Simulation summary

Q: What does PBEsol + Boltzmann transport give for AlB2-type vanadium diboride (remark: the same calculation in r2SCAN missed its lab check)?
A: The EMFP at 295 K, ∥ a (ρλ product / phonon-limited resistivity) is 9.48 nm, the electron mean free path λ along c at 295 K, from the ρλ product and the phonon-limited resistivity is 10.4 nm, the a-axis electron mean free path at 295 K (current-weighted average) is 10.1 nm and the electron mean free path along [001], weighted by contribution to the current, at 295 K is 11.0 nm.

Task: estimate the transition-state theory on ωB97M-V//r2SCAN+rVV10 result for (2,4-dimethylpentadienyl)(ethylcyclopentadienyl)ruthenium adsorbed on a full inhibitor layer of butylphosphonic acid (bound by BuPO3H2 + OH* → PC4H10O3* + H2O; 3.4 per nm²), less one molecule per cell, on amorphous SiO₂ surface with an OH density of 4.1 nm⁻² (10 Pa gas pressure, 1.45 nm² cell) (remark: not checked against measurements; one patch of a glass that a learned potential made; the slab has a lower form; with estimated vibrations).
Answer: log10 of the equilibrium fractional coverage by the intact molecule at 250 °C, ignoring reactions -5.6

Q: What does PBE0-D3(BJ)/SMD//B3LYP-D4 give for the aqueous cleavage of the Si-N bond of Si(CH3)2(NH2)-NHSiH3 (a cluster model of SiCN) by acid hydrolysis with H3O⁺ (3 further explicit waters, etchant at 1 mol/L, associative path) (remark: this method missed its lab check; ωB97M-V's Si-N barriers are far below those from measured etch rates)?
A: The free energy of activation ΔG_act (25 °C, max. rise from reactants or any prior minimum) is 47.7 kJ mol⁻¹ and the log10 of the Eyring rate constant per bond (s⁻¹) at 25 °C and 1 M etchant is 4.4.

Q: What does transition-state theory with Eckart tunneling on r2SCAN-D4//ωB97X-D3(BJ) give for the gas-phase reaction Al(CH3)3 + Si(OH)(CH3)(OSiH3)2 → Al(OSi(CH3)(OSiH3)2)(CH3)2 + CH4 (second reactant: a molecular model of a silanol beside a methyl; surface modeled: a low-k organosilicate) (remark: not checked against measurements; overstated, as the saddle lies below the reactants)?
A: The log₁₀ of the second-order rate constant (cm³ molecule⁻¹ s⁻¹) in the infinite-pressure limit at 100 °C is -10.6, the log₁₀ of the second-order rate constant (cm³ molecule⁻¹ s⁻¹) in the infinite-pressure limit at 200 °C is -11.8, the log₁₀ of the second-order rate constant (cm³ molecule⁻¹ s⁻¹) in the infinite-pressure limit at 300 °C is -12.6 and the log₁₀ of the second-order rate constant (cm³ molecule⁻¹ s⁻¹) in the infinite-pressure limit at 400 °C is -13.0.

Q: What does r2SCAN ΔSCF on r2SCAN+rVV10 geometries give for a Ru atom (in C8H10O2Ru; bonded to 6 C, and to 2 Co of the surface) of the adsorbed product of the step Ru(dmbd)(CO)3 → Ru(dmbd)(CO)2* + CO* (dmbd = 2,3-dimethylbutadiene) on bare Co(0001) (coverage 1.19 per nm²) (remark: not checked against measurements; the product may have lower forms; less sure for a transition metal in a compound)?
A: The core-level Ru 3d5/2 binding-energy shift (relative to Ru bonded to 7 C in gaseous Ru(dmbd)(CO)3, after adding the adsorbate-free surface's work function) is -2.36 eV, the initial-state part of the Ru 3d5/2 shift (relative to Ru bonded to 7 C in gaseous Ru(dmbd)(CO)3, after adding the adsorbate-free surface's work function) is 0.19 eV and the final-state (screening) part of the Ru 3d5/2 shift (relative to Ru bonded to 7 C in gaseous Ru(dmbd)(CO)3, after adding the adsorbate-free surface's work function) is -2.55 eV.

Task: estimate the PBEsol on r2SCAN+rVV10 geometries result for a freestanding HfO₂ membrane with (111) faces and 5 cation layers, derived from the polar oIII polymorph (Pca2_1) (polarization along c, HF adsorbed on both sides, 1 per side per 45 Å² surface cell) (remark: not checked against measurements; sensitive to the arrangement of H).
Answer: difference in vacuum energy level, positively poled face minus negatively poled face -1.99 eV

Q: What does r2SCAN + harmonic transition-state theory give for an O vacancy near the interface of SiO₂ on both polar faces of 4H-SiC (0.4 Å into the amorphous SiO2 from interface 2, the C face, (000-1), of 4H-SiC against SiO2, total charge +1, reaction: among the atoms of Si-H-C, a step that breaks C-H and forms C-Si and O-H) (remark: one path at one site in one model; a more direct path may be much lower; more than one step, with one saddle converged; only H's modes are counted; no tunnelling; not checked against measurements)?
A: The factor by which the forward reaction is faster with hydrogen than with deuterium at 125 °C is 3.4 and the factor by which the forward reaction is faster with hydrogen than with deuterium at 400 °C is 2.2.

Q: What does r²SCAN give for antipolar orthorhombic (Pbca) Hf0.5Zr0.5O2 with N on 9.38% of the anion sites and compensating vacancies on 4.69% of the O sites (stress-free, one quasi-random Hf16Zr16O55N6 cell) (remark: not checked against measurements; a more distorted form of the stress-free polar phase is lower)?
A: The ΔE vs. Pca2_1 is -19.9 meV per formula unit.

Task: estimate the r²SCAN result for an O atom (bonded to 1 In and 2 Ga; 3.85 Å from the defect) at an O vacancy (charge 0; the missing O was bonded to 1 In, 1 Ga and 2 Zn; nearest metals In at 1.7 Å, Ga at 1.7 Å, Zn at 2.4 Å, Zn at 2.8 Å and In at 3.6 Å) in InGaZnO₄ with an amorphous structure (remark: such values missed their lab check; a learned potential made the glass).
Answer: ¹⁷O quadrupole coupling constant (C_Q) 4.87 MHz and electric field gradient asymmetry parameter 0.54

Q: What does r²SCAN give for an In atom (bonded to 5 O at 2.04 to 2.47 Å) in amorphous mixed oxide of indium, gallium and zinc in the atomic proportions 4:1:1 (no defects, quench #2) (remark: such values missed their lab check, which had only other elements; a learned potential made the glass)?
A: The ¹¹⁵In NQCC (C_Q) is 264 MHz and the electric field gradient asymmetry parameter is 0.66.

Task: estimate the r2SCAN+rVV10 result for the reaction Co(OCH3)* + Cl* → Co vacancy + CoCl(OCH3)(g) at a top Co atom (originally bonded to 5 Cl) on (101̄4) surface of CoCl₂ (simulation cell with a 1.49 nm² cross-section parallel to the surface) (remark: not checked against measurements).
Answer: energy required for desorption of the etch product 3.06 eV

Task: estimate the PBEsol + Boltzmann transport with a constant mean free path result for NaPt₃B (space group P6/mmm) (r2SCAN-relaxed structure) (remark: the same calculation in r2SCAN missed its lab check; a component's sign depends on the scattering that is assumed).
Answer: ordinary Hall coefficient R_0 at 295 K in a weak field parallel to a (negative for electron-like carriers) -1.59 ×10⁻¹⁰ m³/C, low-field ordinary R_H (295 K, H ∥ c) 1.54 ×10⁻¹⁰ m³/C and direction-averaged initial slope dρ_H/dB of the ordinary Hall resistivity at 295 K (negative if electron-like) -0.544 ×10⁻¹⁰ m³/C

Task: estimate the HSE06 (partly with r2SCAN force constants) + T-matrix and Boltzmann transport result for a molybdenum-for-silicon substitution in 4H-carborundum (space group P6₃mc) (4H, Si(k) site, neutral charge state, 2 unpaired electrons, defect concentration 1×10²⁰ cm⁻³) (remark: the same calculation in r2SCAN missed its lab check; leaves out scattering by the defect's spin or reorientation; from a small supercell, whose images affect the defect strongly).
Answer: phonon thermal conductivity normal to the c-axis at 300 K 186 W m-1 K-1 and lattice thermal conductivity along the c axis at 300 K 159 W m-1 K-1

Q: What does r2SCAN+rVV10//rev-vdW-DF2 give for BH2OC(CH3)(CHC(CH3)(O)) adsorbed on Pt(111) (remark: the same calculation in rev-vdW-DF2 missed its lab check on binding energies)?
A: The adsorption free energy in the harmonic approximation at 200 °C and 10 Pa is 0.38 eV, the adsorption free energy in the harmonic approximation at 300 °C and 10 Pa is 0.67 eV and the adsorption free energy in the harmonic approximation at 400 °C and 10 Pa is 0.96 eV.

Task: estimate the r2SCAN-D4//ωB97X-D3(BJ) result for SiCl₄ + HN(CH₃)₂ → SiCl₃N(CH₃)₂ + HCl (gas-phase protonolysis) (remark: the same calculation in ωB97M-V missed its lab check on activation energies).
Answer: Δ‡H at 298 K (singlet PES, referenced to separated reactants) 27.9 kJ mol⁻¹

Q: What does rev-vdW-DF2 with HSE06 band edges give for a phosphorus-for-carbon substitution in tetraboron carbide (space group Cm) (at the 2a Wyckoff position, CN = 6 (B), d_avg = 1.74 Å, Δμ_i = 0 for all exchanged species, referenced to the pure elements) (remark: not checked against measurements)?
A: The formation energy with the Fermi level at midgap is 1.46 eV and the thermodynamically stable charge state at E_F = E_VBM + E_g/2 is 1 e.

Task: estimate the r2SCAN-D4//ωB97X-D3(BJ) result for gaseous thiophene.
Answer: AIE 8.61 eV

Q: What does harmonic transition-state theory on rev-vdW-DF2 give for SiBrI₃* → SiBrI₂* + I* on the Si-terminated (101̄1) surface of hexagonal MoSi₂ (remark: this method missed its lab check on barriers; the surface itself rearranges)?
A: The log10 of the backward rate constant in site⁻¹ s⁻¹ at 300 °C and unit coverages is -3.6.

Task: estimate the HISS result for a substitutional mercury impurity in diamond (carbon) (spin state with total moment 1 μB for defect charge -1 and 0 μB for defect charge -2).
Answer: generalised configuration coordinate offset ΔQ between the -1 and -2 charge states 0.87 amu^½ Å and ΔR_max between charge states -1 and -2 0.05 Å

Q: What does r2SCAN molecular dynamics give for the recoil ejection of Br from the surface of (110) surface of molybdenum, initially bare, with 4.8 bromine atoms added per square nanometer (outermost surface Br, 3-fold coordinated to Mo, kicked straight out along the normal, lateral cell area 0.84 nm², 0 K) (remark: not checked against measurements; the fragment may still share charge with the slab where its flight was stopped)?
A: The residual outward E_k of escaped Br (est., E_recoil = 4.395 eV) is 0.17 eV.

Task: estimate the PBEsol on r2SCAN+rVV10 geometries result for the 180° domain wall on (11-20) in wurtzite Al0.917B0.083N (the armchair inversion boundary, one random arrangement of 240 sites) (remark: not checked against measurements).
Answer: σ_DW 304 mJ/m² and average domain wall migration barrier per unit area for a one-step advance of a flat wall 252 mJ/m²

Task: estimate the GGA-PBEsol result for a 4-atom Sn cluster on Ru(0001), with a quarter layer of O in hcp hollows (2×2) (lowest form found, unreacted with the surface) (remark: the same calculation in r2SCAN+rVV10 missed its lab check).
Answer: per-atom dissociation energy of the supported cluster into isolated adatoms 0.01 eV, energy to remove one atom from the cluster as an isolated adatom -0.32 eV and energy required to break up into separate 2- and 2-atom clusters on the surface 0.11 eV

Task: estimate the PBE0-D3(BJ)/SMD//B3LYP-D4 result for the cleavage of the Si–Ge bond by HF in water for the Si(GeH₃)₃-GeH₃ cluster model of SiGe (associative attack at 1 molar etchant, with 3 more water molecules included explicitly) (remark: this method missed its lab check; the change with temperature is unreliable; rough, as its top isn't a saddle; ωB97M-V's barriers for Ge and SiGe are far above those from measured etch rates).
Answer: log10 of the Eyring rate constant per bond (s⁻¹) at 80 °C and 1 M etchant -8.1

Q: What does ωB97X-D3(BJ) give for gaseous GeF4(OH2) (name: aquatetrafluorogermanium)?
A: The Hirshfeld partial charge on germanium is 0.68 e, the lowest Hirshfeld partial charge on any F atom is -0.22 e, the highest Hirshfeld charge on any F atom is -0.21 e and the Hirshfeld charge on the aqua ligand is 0.21 e.